Simulation summary

crystal  system  functional  remark  result
clean (110) surface of tungsten  reaction HfCpCl3 → C5H4Cl3Hf* + H* (by C-H scission; HfCpCl3 = trichloro(cyclopentadienyl)hafnium) at a full inhibitor layer of butanethiol (bound by BuSH → C4H9S* + ½ H2; 6.1 per nm²), 1.48 nm² cell  rev-vdW-DF2//r2SCAN+rVV10  not checked against measurements; from a constrained structure, not a true saddle; the inhibitors move aside, over an unknown barrier  apparent activation energy relative to the separated reactants 5.08 eV; surface reaction barrier starting from the adsorbed state 5.37 eV; change in transition-state energy on inhibition, inhibited minus uninhibited, most favourable site on each surface 7.53 eV
amorphous SiO2 with 4.1 OH/nm²  reaction O-H* + Co(iPr-amd)2 → O-Co(iPr-amd)* + HiPr-amd (Co(iPr-amd)2 = bis(N,N'-diisopropylacetamidinato)cobalt), 1.45 nm² cell, gas at 10 Pa  transition-state theory on rev-vdW-DF2//r2SCAN+rVV10  this method missed its lab check on sticking probabilities; from a constrained structure, not a true saddle; its electronic state is in doubt; one patch of a glass that a learned potential made; the slab has a lower form; with estimated vibrations  log10 of the net rate per site in s⁻¹ at 150 °C, ignoring competing reactions 0.2; log10 of the net rate per site in s⁻¹ at 250 °C, ignoring competing reactions -1.3; log10 of the net rate per site in s⁻¹ at 350 °C, ignoring competing reactions -2.4; log10 of the net rate per site in s⁻¹ at 450 °C, ignoring competing reactions -3.1
clean (111) surface of copper  (ethylcyclopentadienyl)(pyrrolyl)ruthenium adsorbed on a full inhibitor layer of butanethiol (bound by BuSH → C4H9S* + ½ H2; 6.1 per nm²), less one molecule per cell,, 1.48 nm² cell  transition-state theory on rev-vdW-DF2//r2SCAN+rVV10  not checked against measurements; with estimated vibrations  log10(k_des/s⁻¹) for molecular desorption at 150 °C 12.9
hydroxylated monoclinic HfO2(-111), with 2.3 terminal OH and 2.3 bridging OH per nm²  reaction O-H* + HfCp(NMe2)3 → O-Hf(C5H5)(NMe2)2* + HNMe2 (HfCp(NMe2)3 = (cyclopentadienyl)tris(dimethylamido)hafnium), 1.31 nm² cell, gas at 10 Pa  transition-state theory on ωB97M-V//r2SCAN+rVV10  r2SCAN+rVV10 missed its lab check on sticking probabilities; a lower path may exist  Arrhenius activation energy Ea with the adsorbed state as initial state, T = 250 °C 0.24 eV; decadic logarithm of the rate coefficient in s⁻¹ for reaction out of the adsorbed state at 250 °C 11.6; log10 kr (reverse reaction, kr in s⁻¹) at 250 °C 9.1; log10 of the fraction of impinging molecules that react at 250 °C 0.0
pristine TiN(100)  reaction [CH3O]* + Ru(chd)(CO)3 → [CH3O]Ru(chd)(CO)2* + CO (Ru(chd)(CO)3 = tricarbonyl(1,3-cyclohexadiene)ruthenium) at a full inhibitor layer of trimethoxy(propyl)silane (bound by Si(nPr)(OMe)3 → SiC5H13O2* + CH3O*; 1.7 per nm²), less one molecule per cell,, 1.78 nm² cell, gas at 10 Pa  transition-state theory on r2SCAN+rVV10  not checked against measurements; a spectator ligand has slipped on or left its metal; with estimated vibrations  log10 of the attempt frequency for reaction from the adsorbed state in s⁻¹ at 250 °C 13.1; decadic logarithm of the rate coefficient in s⁻¹ for reaction out of the adsorbed state at 250 °C -15.7
amorphous Al2O3 with 7.2 OH per nm²  bis(acetylacetonato)dioxomolybdenum adsorbed on a full inhibitor layer of acetic acid (bound by AcOH + OH* → C2H3O2* + H2O; 5.4 per nm²), less one molecule per cell,, 1.11 nm² cell  ωB97M-V//r2SCAN+rVV10  not checked against measurements; one patch of a glass that a learned potential made; the reference layer relaxed to a lower form; the slab has a lower form  adsorption energy of the intact molecule, negative when bound -1.36 eV
bare Ru(0001)  tricarbonyl(trimethylenemethane)ruthenium adsorbed on a full inhibitor layer of butylamine (bound by BuNH2 → C4H10N* + ½ H2; 2.5 per nm²), 1.57 nm² cell  optB88-vdW//r2SCAN+rVV10  not checked against measurements; it binds more strongly between the inhibitors  adsorption energy of the intact molecule, negative when bound -0.81 eV
clean (110) surface of molybdenum  reaction [C4H9S]* + Si(NCO)4 → NCO* + [C4H9S]Si(NCO)3 at a full inhibitor layer of butanethiol (bound by BuSH → C4H9S* + ½ H2; 5.9 per nm²), 1.54 nm² cell, gas at 10 Pa  transition-state theory on optB88-vdW//r2SCAN+rVV10  not checked against measurements; with estimated vibrations  Arrhenius activation energy for desorption of the gaseous product at 250 °C 1.25 eV; log10(k_des/s⁻¹) of the gaseous product at 250 °C 12.7
β-Si3N4(0001) with 6.0 OH and 6.0 NH per nm², carrying the product of O-H* + Ru(dmpd)2 → O-Ru(dmpd)* + Hdmpd  reaction Ru(dmpd)* + H2 → RuH* + Hdmpd, 1.50 nm² cell, gas at 10 Pa  transition-state theory on r2SCAN+rVV10  not checked against measurements; a spin crossing wasn't calculated; the precursor's own reaction is doubtful; the product can fall back, so it assumes a further step that takes 1 s; the saddle may be that of another motion; the slab has a lower form  log10 of the net rate per site in s⁻¹ at 150 °C, ignoring competing reactions -9.8; log10 of the net rate per site in s⁻¹ at 250 °C, ignoring competing reactions -10.0; log10 of the net rate per site in s⁻¹ at 350 °C, ignoring competing reactions -10.2; log10 of the net rate per site in s⁻¹ at 450 °C, ignoring competing reactions -9.0